DFT results

Task: estimate the PET-OMAD-S (machine-learned potential) result for monoclinic Si₅C₄Ge (Cm).
Answer: lowest ω_opt(Γ) (< 0 if imaginary) 133.8 cm-1

Q: What does PBEsol give for monoclinic Pt₃PdSi₄ (Pm) (+1% biaxial strain parallel to (010))?
A: The lattice parameter a is 5.631 angstrom, the unit-cell edge length b is 3.524 angstrom, the lattice parameter c is 6.018 angstrom, the ρ_calc is 11.18 g/cm^3, the average nearest-neighbour interatomic distance is 2.431 angstrom and the shortest Pd–X distance (X in the first shell) is 2.435 angstrom.

Task: estimate the HSE06@PBE result for monoclinic In₂Al₃P₂As₃ (Cm) (+2.4% strain applied along the [001] axis).
Answer: theoretical lowest direct band-gap energy E_dir 1.579 eV

Q: What does r²SCAN+rVV10 give for YSc2N3 (P-3m1)?
A: The volume is 12.4 Å3/atom.

Q: What does EAM (force field) give for tetragonal W₂NiAl₅ (P4/mmm) (remark: without LO-TO splitting)?
A: The highest phonon wavenumber at q = 0 (without LO–TO splitting) is 297 cm-1.

Q: What does PBEsol give for orthorhombic Ba₂YGaS₅ (Cmc2₁) (-1.5% biaxial strain parallel to (010))?
A: The theoretical band gap E_g is 1.67 eV.

Task: estimate the Stillinger-Weber (force field) result for tetragonal Cd₅Se₄Te (I4̄m2) (remark: without LO-TO splitting).
Answer: highest phonon wavenumber at q = 0 (without LO–TO splitting) 256 cm-1

Q: What does HSE06 give for alpha-BaSnP₂O₈ (-4.5% uniaxial deformation along [010], cell otherwise fixed)?
A: The theoretical band gap E_g is 5.86 eV.
As measured, unstrained BaSnP2O8 (C2/m) has an optical gap of 3.65 eV (UV absorption edge, UV-Vis absorption).

Q: What does GW (G0W0 from PBE) give for trigonal AlB₃N₄ (P3m1)?
A: The theoretical band gap E_g is 5.06 eV.

Task: estimate the GW (G0W0 from PBE) result for Hf2SnSiO8 (I-4m2).
Answer: theoretical band gap E_g 5.16 eV

Task: estimate the r2SCAN result for tetragonal Ga₂PAs (P4̄m2) (biaxially strained by +1% in the (100) plane, cell otherwise fixed).
Answer: lowest ω_opt(Γ) (< 0 if imaginary) 75.83 cm-1, average ε_∞ 10.55 and polarization-averaged long-wavelength refractive index 3.249

Q: What does PBEsol give for orthorhombic Na₂LiS₃ (Amm2) (+2% biaxial strain parallel to (001))?
A: The volume is 20.6 Å3/atom.

Q: What does PET-MAD-S 1.6 (machine-learned potential) give for trigonal Hf₃ZrNb₂N₆ (P3m1) (remark: without LO-TO splitting)?
A: The highest phonon wavenumber at q = 0 (without LO–TO splitting) is 536 cm-1.

Task: estimate the r2SCAN result for tetragonal CeAsP (P4/nmm) (remark: doubtful: it includes the strain energy of another functional's geometry).
Answer: ΔE_f -1.14 eV atom⁻¹

Q: What does PET-OMat-S (machine-learned potential) give for rock-salt TiN (Fm-3m) (+2% uniaxial strain along [001]) (remark: without LO-TO splitting)?
A: The highest phonon wavenumber at q = 0 (without LO–TO splitting) is 496 cm-1.

Q: What does PBEsol give for Ta2CS (Amm2)?
A: The lattice parameter a is 6.128 angstrom, the unit-cell edge length b is 9.443 angstrom, the lattice parameter c is 5.893 angstrom, the ρ_calc is 11.86 g/cm^3, the average nearest-neighbour interatomic distance is 2.176 angstrom and the shortest C–X distance (X in the first shell) is 2.018 angstrom.